First-principles data

Calculations on AlPdTb [P-62m] with r²SCAN yield a heat of formation of -0.92 eV per atom.
Calculations on a neutral oxygen vacancy (Vac_{O}) in V₂MnO₇ [C2] with r2SCAN+U yield a vacancy-induced Δμ_tot of 2 μB.